Si(nPr)Cl3 adsorbed on bare W(110), coverage 0.88 per nm², intact; r2SCAN+rVV10 (remark: at best metastable, as a reacted form is lower in r2SCAN+rVV10); net Bader charge on the adsorbate -0.12 e; work function change on adsorption -0.93 eV
Ru substituting for Al at the asymmetric 35.4° grain boundary (1 -4 1)/(-11 -4 5) (Σ27) in CsCl-type RuAl, lowest arrangement found, 3.53 antisite atoms per nm²; PBEsol + Landauer transport (remark: the same calculation in r2SCAN missed its lab check on pure metals' clean boundaries; includes any change in the boundary's own structure; without spin, though a magnetic state lies lower); specific resistance added to the clean boundary's 0.109 fΩ m²
wurtzite AlN, Al antisite on the N site, charge +1, spin 3/2, about C3v symmetry, nucleus: Al with 4 N at 1.85 to 1.95 Å and 1 Al at 2.61 Å, 4.58 Å from the atom with the most spin, mean of 3 alike; PBEsol on HSE06 geometries (remark: the isotropic part lacks core polarization); isotropic ²⁷Al hyperfine coupling a 6.30 MHz; axial ²⁷Al hyperfine coupling b (A∥ = a + 2b) 0.75 MHz
monoclinic O$_{2}$Zr (P2$_{1}$/c), vacancy–vacancy complex ($\mathrm{V_{O}}$–$\mathrm{V_{Zr}}$), charge -2, on the O site with 3 Zr at 2.05 to 2.16 Å, atom: O with 2 Zr at 1.94 to 2.02 Å, 2.1 Å from the defect; DFT (r2SCAN); Bader charge of O (ground state) -1.21 e; change in the Bader charge of O (from the perfect crystal) 0.09 e
an isolated pair of neutral Be and Ne atoms, lowest electronic state found, head-on collision, by centre-of-mass energy; scalar-relativistic CCSD(T) (remark: not checked against measurements); distance of closest approach (at 1000 eV) 0.1995 Å; distance of closest approach (at 3000 eV) 0.1052 Å
ZrSi2 (Cmcm), (021) surface, outer planes as cut: Si/Si/Si/Si at depths of 0.0/0.4/1.3/1.6 Å, axes: 3.7 × 14.8 × 3.7 Å; r2SCAN+rVV10//rev-vdW-DF2 (remark: not checked against measurements; the surface reconstructs far from this termination); work function 4.90 eV; vs measured: ZrSi2 (Cmcm): work function = 3.9 eV
hexagonal La$_{2}$O$_{3}$ (P$\bar{3}$m1), $\mathrm{V_{La}}$-mediated $\mathrm{Ga_{La}}$ diffusion, path: the lowest for long-range travel within one plane, charge -3; DFT (r2SCAN) (remark: not checked against measurements); migration barrier 1.50 eV
the gas-phase reaction Ga(nPr)Cl2 → GaHCl2 + propene; transition-state theory on CCSD(T)//PBE0-D3(BJ) (remark: not checked against measurements); log10 of the high-pressure rate constant in s⁻¹ (200 °C) -7.4; log10 of the high-pressure rate constant in s⁻¹ (300 °C) -3.9; log10 of the high-pressure rate constant in s⁻¹ (400 °C) -1.3
diamond cubic Si (Fd-3m), Sr on Si's site, with the pure elements as reservoirs; rev-vdW-DF2 with HSE06 band edges (remark: not converged with the cell's size; not checked against measurements); formation energy with Fermi level in mid gap 2.93 eV; most stable charge with Fermi level in mid gap 0.00 e
InGaZnO$_{4}$ in a low-density amorphous state at 5.53 g/cm³, O atom (bonded to 2 In and 1 Zn; 3.34 Å from the defect) at interstitial H (charge -1; as H on metal; nearest metals Zn at 1.7 Å, In at 1.9 Å, Zn at 2.9 Å, In at 2.9 Å and In at 3.4 Å); LAK on r2SCAN geometries (remark: such values missed their lab check; a learned potential made the glass; usually not the lowest form at this charge); quadrupole coupling C_Q of ¹⁷O 2.01 MHz
FeSi-type RuSi (P2$_{1}$3), interstitial Ta; hybrid DFT (HSE06) (remark: the guest may have taken a host atom's site; this charge state isn't settled); distance from the Ta atom to its nearest neighbour, Ru (charge +3) 2.48 Å; distance from the Ta atom to its nearest neighbour, Ru (charge +1) 2.47 Å; distance from the Ta atom to its nearest neighbour, Si (charge -1) 2.48 Å
α-cristobalite SiO$_{2}$(101) with 4.9 Q³ silanols/nm², Si atom (in C6H15O3Si; bonded to 3 O, and to O of the surface) of the adsorbed product of the step O-H* + Si(OEt)4 → O-Si(OEt)3* + EtOH, coverage 0.61 per nm²; r2SCAN ΔSCF on r2SCAN+rVV10 geometries (remark: not checked against measurements; the product may have lower forms); core-level Si 2p3/2 binding-energy shift (relative to Si bonded to 4 O in gaseous Si(OEt)4) 0.77 eV; initial-state part of the Si 2p3/2 shift (relative to Si bonded to 4 O in gaseous Si(OEt)4) 1.34 eV; final-state (screening) part of the Si 2p3/2 shift (relative to Si bonded to 4 O in gaseous Si(OEt)4) -0.57 eV
Si$_{2}$Ti (Fddd), Au diffusing by the vacancy mechanism, on Si's site, paired with a vacancy of Si, axes a < b < c; optB86b-vdW on r2SCAN geometries (remark: not checked against measurements); solute-vacancy binding energy (positive if they attract) 0.81 eV
SiCl$_{4}$ on H-terminated Ge(110), all top-layer Ge dangling bonds capped by H, coverage 0.74 per nm², intact; RPBE-D3//r2SCAN+rVV10 (remark: not checked against measurements); adsorption energy (negative if bound) -0.31 eV
B82-Zr2Al (P63/mmc), r2SCAN structure; DFT (r2SCAN); product ρλ of resistivity and mean free path (constant mean free path, along a) 15.4 ×10⁻¹⁶ Ω m²; product ρλ of resistivity and mean free path (constant mean free path, along c) 9.29 ×10⁻¹⁶ Ω m²; product ρλ of resistivity and mean free path (constant mean free path, from the conductivity's mean over directions) 12.7 ×10⁻¹⁶ Ω m²
Σ7 (111) twist grain boundary in rock-salt MgO; hybrid DFT (HSE06) (remark: not checked against measurements); grain boundary energy 1.463 J/m²